Rb3LiMn2Cl8 (P-3m1) was studied in r2SCAN+U+rVV10, where its mean atomic volume equals 28.2 Å³/atom.